First-principles data

r2SCAN gives ordered W₀.₇₅Mo₀.₂₅O₃ in Cm a unit cell dimension a of 10.73 angstrom, a unit-cell edge length b of 10.74 angstrom, a length of lattice vector c of 3.903 angstrom and a cell angle beta (conventional cell) of 90.03 deg.
r2SCAN predicts that the neutral Sn vacancy in ordered SnS₀.₅Se₀.₅ in R3̄m (28-atom supercell, referenced to the pure elements) (remark: doubtful: it includes the strain energy of another functional's geometry) has a defect formation enthalpy ΔHf of 0.28 eV.